Calculated properties

formula, symmetry, theory, calculated min. direct gap [eV]
Sc2GaAl2N5, R3m, HISS, 3.345